{"formula": "m-hafnia", "case": "interstitial tantalum", "xc": "r2SCAN with HSE06 band edges", "remark": "a lower state may be missing", "most positive thermodynamically stable charge state [e]": 5, "lowest value of q among the stable charge states [e]": -1}
{"formula": "gaseous AsFBr", "case": "name: bromofluoroarsenic", "xc": "CCSD(T)//ωB97X-D3(BJ)", "remark": "not checked against measurements", "IE_v [eV]": 8.75, "adiabatic ionization potential [eV]": 8.64, "EA_v [eV]": 1.36}
{"formula": "monoclinic Al₈Mo₃", "sg": "#12", "case": "aluminum vacancy, β = 101°", "xc": "RPBE", "remark": "the same calculation in r2SCAN missed its lab check on diffusion in compounds", "effective E_f of the defect in stoichiometric material at 300 °C [eV]": 1.92}
{"formula": "bare TiN(100) surface", "case": "surface Ti atom (bonded to 5 N, and to Pt of the adsorbate; 0.2 Å above the adsorbate-free surface's top heavy atom) beside intact adsorbed Pt(MeCp)Me3, adsorption density 0.86 nm⁻²", "xc": "r2SCAN+rVV10", "remark": "partly dissociated, with a bond stretched by over 18%", "distance from Ti to its nearest bonded N neighbour [Å]": 2.12, "maximum bond distance r_max(Ti–N) [Å]": 2.29, "Ti–Pt bond length to the adsorbate [Å]": 2.40}
{"formula": "amorphous ternary oxide containing indium and gallium in a mole ratio of 1 to 2", "case": "In atom (bonded to 5 O at 2.07 to 2.25 Å), defect-free, melt-quenched sample 2", "xc": "r2SCAN meta-GGA", "remark": "such values missed their lab check, which had only other elements; a learned potential made the glass", "quadrupole coupling constant C_Q of ¹¹⁵In [MHz]": -263, "asymmetry η_Q of the quadrupole coupling tensor": 0.58}
{"formula": "amorphous ternary oxide containing indium and zinc in a mole ratio of 5 to 1", "case": "In atom (bonded to 6 O at 2.11 to 2.50 Å), defect-free, melt-quenched sample 2", "xc": "LAK on r2SCAN geometries", "remark": "such values missed their lab check, which had only other elements; a learned potential made the glass; the sign means little, as η is near 1", "quadrupole coupling constant C_Q of ¹¹⁵In [MHz]": -272}
{"formula": "diamond cubic silicon", "case": "silver on a lattice site, charge 0, spin 1/2, about Cs symmetry, nucleus: Si with 4 Si at 2.35 to 2.36 Å, 6.71 Å from the atom with the most spin, mean of 2 alike", "xc": "DD-PBE0 on HSE06 geometries", "remark": "not the lowest state that a search found; not HSE06's ground state; may be spin-contaminated; sensitive to the k-mesh; rough, as it's sensitive to the k-mesh; the isotropic part lacks core polarization", "²⁹Si isotropic hf coupling (A_xx + A_yy + A_zz)/3 [MHz]": -18.3, "A_dip(²⁹Si) (A∥ = A_iso + 2A_dip) [MHz]": -3.82}
{"formula": "β-Si3N4(0001) with 6.0 NH2 and 6.0 NH per nm²", "case": "reaction N-MoF5* + N2H4 → N-MoF4(NHNH2)* + HF (co-reactant's ligand exchange; following N-H* + MoF6 → N-MoF5* + HF; the grafted Mo is bonded to one N of the surface; one surface proton has also moved), 1.50 nm² cell", "xc": "ωB97M-V//r2SCAN+rVV10", "remark": "not checked against measurements; its electronic state is in doubt", "reaction energy from separated reactants to separated products [eV]": 0.21, "E_rxn with the gaseous product still adsorbed, relative to the separated reactants [eV]": -0.54, "product desorption energy [eV]": 0.74}